MgZnSe2 [No. 156], +0.5% axial strain in the [1-100] direction / GGA-PBE / theoretical lowest direct bandgap 1.533 eV
Ca2SrSnF8 [No. 99] / SevenNet-0+D3(BJ) (machine-learned potential) / atomic volume 15.3 Å³/atom